When a neutral oxygen-site vacancy (site 3 of 4) in Ge2O8SiSn in No. 44 (36-atom cell, chemical potentials of the pure elements) is calculated with GGA-PBEsol, the energy of formation is 4.1 eV.
We ran GGA-PBE on the (10-10) surface of MnCoS2 in P-3m1 (5.7 Å film) and found that its electronic density of states near the Fermi level (within about 0.2 eV) is 0.700 states/eV per atom, its spin polarisation of the electronic states near the Fermi level is 33.55 % and its highest spin magnetic moment among all atomic sites is 1.894 μ_B.